First-principles data

## BaSrSnTiO6 in F-43m
rigid-ion Morse (force field) results
remark: doubtful: the cell and its end members may not have kept one structure
E<sub>mix</sub> (ref. Ba<sub>2</sub>SnTiO<sub>6</sub> and Sr<sub>2</sub>SnTiO<sub>6</sub>, both Fm-3m): 4.221 meV atom⁻¹